Formula; Symmetry; System; Theory; Remark; Result
triclinic tungstia; -; Cu_i center; r²SCAN with HSE06 band edges; further charges may be stable; "transition level above valence band (+3/+2) 0.74 eV; transition level below conduction band (+3/+2) 2.23 eV; transition level above valence band (+2/+1) 2.07 eV; transition level below conduction band (+2/+1) 0.90 eV"
Ni2Ga3(10-10) surface; P-3m1; top layer Ga, then NiGa; DFT-r2SCAN; -; work function 4.31 eV
CoTi2S4; C2/m; V_Co^0 center, cobalt-rich environment; DFT-r2SCAN; -; "unrelaxed formation energy 0.28 eV; change of net moment 1.4 μB"
Zr8CN2; C2/m; (110) surface, ending in half a plane of C over Zr; DFT-r2SCAN; -; surface energy 2.06 J/m²
MgCd2ZnTe4; I-4; (102) surface, ending in MgCd2ZnTe3 over Te, from the bulk band edges; r²SCAN+rVV10; -; ionization potential 5.67 eV
La3P2Te(10-10) surface; P-3m1; top layer La (out of LaP), then P (out of LaP) and LaTe; r²SCAN+rVV10; -; surface energy 1.33 J/m²
2H-MoS2; P63/mmc; interstitial Co; r²SCAN+rVV10 with HSE06 band edges; -; "unpaired electrons (charge +1) 2; unpaired electrons (charge 0) 1; unpaired electrons (charge -1) 0.00"
FrSc(SeO4)2; P-3; Mg_Sc center; r²SCAN with HSE06 band edges; further charges may be stable; "zero phonon line (electron capture at charge 0) 4.20 eV; relaxation energy (electron capture at charge 0) 1.47 eV; mean phonon energy (electron capture at charge 0) 57 meV; lower bound on the Huang Rhys factor (electron capture at charge 0) 25.8; classical barrier to nonradiative capture (electron capture at charge 0) 1.27 eV; emission peak if radiative (electron capture at charge 0) 2.73 eV"
AgAlSiSe4; I-4; H_i center; DFT-HSE06; -; "transition level above valence band (+1/-1) 1.56 eV; transition level below conduction band (+1/-1) 1.38 eV"
PbTi2O6; C2/m; F_O center, Wyckoff site 4i, x = 0.35, y = 0, z = 0.89; r²SCAN with HSE06 band edges; -; transition level below conduction band (+1/0) 0.01 eV
strontium orthoborate(01-12) surface; R-3c; top layer O, then Sr, from the bulk band edges; DFT-HSE06; -; electron affinity -0.22 eV
magnetite (triiron tetraoxide); -; -; DFT-r2SCAN; -; calculated band gap 0.00 eV